| Formula | Space group | System | Theory | Remark | Result |
|---|---|---|---|---|---|
| clean Si(001)-(2×1) apart from the reaction site | - | reaction AsH* → As* + H* (decomposition of an adsorbed fragment; the group's H moves to a surface Si atom that is three or more bonds from its site) bridging neighbouring atoms of two dimers in one row (Si and Si), 2.36 nm² surface cell | HSE06-D3(BJ)//r2SCAN+rVV10 | r2SCAN+rVV10 missed its lab check on barriers; the path was followed in a higher electronic state; the reference surface relaxed to a lower form | activation barrier 1.60 eV; reverse reaction barrier 2.34 eV |
| the gas-phase protolysis SiBr4 + CH3OH → SiBr3OCH3 + HBr | - | - | ωB97X-D3(BJ) | - | newly formed Si–O bond distance in product 1 1.61 Å; Mayer bond index for the Si-O bond formed in the first product 1.31; Si Hirshfeld charge (first product) 0.34 e; d(H–Br) of the new bond in the second product 1.42 Å; Mayer bond index for the H-Br bond formed in the second product 0.99 |
| ZrO2 (Pca2₁) | - | (111) film, biaxial strain ε = -2%, uniform switching, spacer layer becoming polar and polar layer becoming spacer | HSE06 on r2SCAN+rVV10 geometries | not checked against measurements | polarisation switching barrier 28.7 meV per formula unit |
| titanium-doped ZrO2 in the polar Pca2_1 phase, Ti on 6.25% of cation sites | - | (111) film, +2% biaxial strain, Zr30Ti2O64 SQS cell, single domain, axis 1 = long axis, axis 3 ∥ P (fluorite reference) | r2SCAN+rVV10 | not checked against measurements | substrate-clamped piezoelectric constant d33,f in the out-of-plane direction -0.55 pm/V |
| Ca-Hf co-doped wurtzite AlN with 16.7% Ca and 16.7% Hf on the cation sites | - | (0001) film, biaxial strain ε = -1%, one quasi-random cation arrangement in an Al32Ca8Hf8N48 cell | r2SCAN+rVV10 | - | mean Born effective charge of nitrogen at right angles to the c axis -2.70 e; mean Z*33 of N (3 ∥ c) -2.82 e |
| B1 magnesium oxide | - | substitutional bismuth on the magnesium site, charge state +1, free-carrier scattering neglected | HSE06 (partly with r2SCAN force constants) + T-matrix and Boltzmann transport | the same calculation in r2SCAN missed its lab check on dopants that give free carriers; the defect's scattering is probably a little low | defect concentration nd that lowers κL by 10% at 300 K 1.1e+19 per cm³; defect concentration nd that lowers κL by 50% at 300 K 1.7e+20 per cm³ |
| tetragonal (P42/nmc) ZrO2 with Mg on 9.38% of the cation sites and compensating vacancies on 4.69% of the O sites | - | stress-free, one quasi-random Zr29Mg3O61 cell | HSE06 on r2SCAN+rVV10 geometries | not checked against measurements | calculated bandgap energy (counting any defect levels) 5.62 eV |
| Cu2Al3 | P-3m1 | r2SCAN structure | r2SCAN + Boltzmann transport with a constant mean free path | not checked against measurements | transverse Lorentz-force magnetoresistance Δρ/ρ (mean over three axes, B × MFP = 100 T nm) 0.92 %; transverse Lorentz-force magnetoresistance Δρ/ρ (mean over three axes, B × MFP = 1000 T nm) 27 %; orbital Δρ∥/ρ0 averaged over three axes at Bℓ = 100 T·nm 0.49 %; orbital Δρ∥/ρ0 averaged over three axes at Bℓ = 1000 T·nm 16 % |
| hydroxylated m-HfO2(-111) with terminal and bridging OH coverages of 2.3 and 2.3 nm⁻² | - | surface Hf atom (bonded to 7 O, and to Cl of the adsorbate; 2.0 Å below the adsorbate-free surface's top heavy atom) beside intact adsorbed Si2Cl6, adsorption density 0.76 nm⁻² | r2SCAN ΔSCF on r2SCAN+rVV10 geometries | its lab check passed, but had no case like this; partly dissociated, with a bond stretched by over 18%; at best metastable, as a reacted form is lower; less sure for a transition metal in a compound | Hf 4f7/2 chemical shift referenced to the substrate's own Hf 4f7/2 line 0.25 eV; ΔBE_initial(Hf 4f7/2) vs. substrate peak 0.27 eV; Hf 4f7/2 XPS shift due to final-state effects, measured from the substrate's own peak -0.02 eV |
| clean copper (111) surface | - | reaction CH3S* + H2 → MeSH + H* at a full inhibitor layer of methanethiol (bound by MeSH → CH3S* + ½ H2; 6.1 per nm²), surface cell area 1.48 nm², p = 10 Pa | transition-state theory on optB88-vdW//r2SCAN+rVV10 | r2SCAN+rVV10 missed its lab check on layers' densities and losses; a higher saddle may lie on the way | Arrhenius activation energy of the surface reaction starting from the adsorbed state at 250 °C 0.98 eV; log10 of the surface reaction rate constant relative to the adsorbed state, k in s⁻¹, T = 250 °C 1.0; log10 of the back-reaction rate constant in s⁻¹ at 250 °C 8.9; lg of the reactive collision probability at the surface at 250 °C -11.9 |
| polar orthorhombic (Pca21) HfO2 with Ce on 6.25% of the cation sites | - | (111) film at +1% biaxial strain, one quasi-random Hf30Ce2O64 cell, uniform polarization reversal with the polar and spacer layers swapping roles | r2SCAN+rVV10 | another path to the same state is lower | transition-state cell volume normalised by the number of cation sites 35.78 Å³; calculated bandgap energy (at the transition state) 2.51 eV |
| reaction intermediate for cleavage of the Si–O bond in Si(OSiH3)2F-OSiH3 (SiO2 cluster model) by HF in aqueous solution | - | 3 further explicit waters, etchant at 1 mol/L, associative path; at this point: adduct | ωB97M-V/SMD//B3LYP-D4 | - | Si-O Wiberg bond order (bond to the leaving group) 0.65; IAO atomic charge at the Si centre 1.94 e; leaving-oxygen IAO charge -0.99 e |
| Ru(CH3C(O)CHC(CH2)O)(acac) adsorbed on Ru(10-15) | - | acac: acetylacetonate | optB88-vdW//rev-vdW-DF2 | the same calculation in rev-vdW-DF2 missed its lab check | formation energy taking Ru(s), CH4(g), H2O(g) and H2(g) as the reference states 6.55 eV |
| YCl3(AsH3)⁻(g) → YCl2(AsH3)(g) + Cl⁻(g) | - | - | ωB97M-V//ωB97X-D3(BJ) | not checked against measurements | ΔE_diss(0 K) 3.11 eV |
| two-atom system of uncharged Rh and Sb in free space | - | lowest-energy spin-unrestricted solution found | scalar-relativistic PBE0 | unlike r2SCAN's | Nα − Nβ at R = 0.5 Å 6; Nα − Nβ at R = 0.6 Å 2; Nα − Nβ at R = 2.2 Å 2 |
| bare WC(0001), ending in W | - | reaction Hf(NMe2)4 → Hf(NMe2)3* + NMe2* (Hf(NMe2)4 = tetrakis(dimethylamido)hafnium), 0.88 nm² supercell | r2SCAN+rVV10 | not checked against measurements | adsorbed-product state energy with respect to the isolated reactants -3.37 eV |
| rutile tin dioxide | - | antimony–vacancy defect pair (Sb_Sn–Vac_O), charge +1, atom: Sn with 5 O at 2.00 to 2.07 Å, 2.2 Å from the defect | r2SCAN ΔSCF | such values missed their lab check, which had only other elements | change in tin 3d binding energy from its perfect-crystal value 0.51 eV; initial-state contribution to the Sn 3d core-level shift relative to the perfect crystal 0.82 eV; final-state term of the Sn 3d CLS (referenced to the defect-free bulk) -0.31 eV |
| BO* dissociation to B* and O* on the Al/Ni-terminated NiAl(110) surface | - | - | harmonic transition-state theory on RPBE//rev-vdW-DF2 | the barrier may be too low, as DFT didn't follow the whole path | log10 of the forward rate constant in s⁻¹ at 200 °C -4.9; log10 of the forward rate constant in s⁻¹ at 300 °C -1.9; log10 of the forward rate constant in s⁻¹ at 400 °C 0.2; log10(k_rev/s⁻¹) at 300 °C, per site at unit coverages 6.6 |
| rutile (100) TiO2/SiO2 SL | - | P2/m, 5:1 cation planes per period, zero-stress geometry, ideal rutile frame, monodomain, fixed strain, 0 K | r2SCAN+rVV10 with PBEsol's Born charges and ε∞ | this method missed its lab check; undoped rutile TiO2 comes out much too soft | mean static relative permittivity 104; cross-plane static dielectric constant κ 63.8; static dielectric constant ε0 in the a direction 63.9; total (electronic + ionic) dielectric constant along b 71.3; static permittivity εc 176 |
| a-AlN | - | reaction Al-N + HCl → Al-Cl + H-N of one molecule with one Al-N bond, at one representative 1.92 Å Al–N bond, attacked Al coordinated by 4 N, leaving N by 4 Al at 102°, 106° and 124° to that bond | PBE0-D3(BJ) on r2SCAN+rVV10 geometries | a learned potential made the glass; the molecule falls apart with no barrier | calculated band gap Eg of the simulation cell (Γ point, product) 4.61 eV |
| two-atom system of uncharged F and I in free space | - | putative electronic ground state | scalar-relativistic r2SCAN | - | highest occupied molecular orbital (HOMO) energy at r = 1.1 Å -5.40 eV; highest occupied molecular orbital (HOMO) energy at r = 1.2 Å -5.52 eV; highest occupied molecular orbital (HOMO) energy at r = 1.3 Å -5.71 eV; highest occupied molecular orbital (HOMO) energy at r = 1.4 Å -5.94 eV; highest occupied molecular orbital (HOMO) energy at r = 1.5 Å -6.19 eV; highest occupied molecular orbital (HOMO) energy at r = 1.6 Å -6.44 eV |
| a Ga dangling bond (backed by two As and one O) near the interface of Al2O3 on cation-terminated In0.5Ga0.5As(001) | - | 0.5 Å into the In0.5Ga0.5As from interface 2, the lower cation-terminated (001) face of In0.5Ga0.5As against Al2O3, total charge +1, reaction: Ga-H + H in a bond of the channel → bare Ga + H2 | HSE06 + transition-state theory with a kT/h prefactor | one path at one site in one model; the bonds that change differ from those named; not checked against measurements | log₁₀ of the forward reaction rate (s⁻¹) including zero-point energy at 125 °C 2.7; log₁₀ of the forward reaction rate (s⁻¹) including zero-point energy at 400 °C 7.1; log10(k_rev/s⁻¹) with zero-point energy correction at 125 °C 0.9; log10(k_rev/s⁻¹) with zero-point energy correction at 400 °C 6.0 |
| ruthenium cluster (n = 3) on a monolayer WSe2 support | - | no chemical reaction with the support | r2SCAN+rVV10 | this method missed its lab check; the flat form isn't level | energy of the heaped or upright form less the flat-lying form -0.21 eV |
| EtOH adsorbed on amorphous SiO2 with 4.1 F per nm² | - | adsorbed without dissociation, 0.69/nm² | RPBE-D3//r2SCAN+rVV10 | not checked against measurements; one small patch, and a learned potential made the glass; the surface is metastable, as it has a lower form | adsorption energy (negative if bound) -0.41 eV |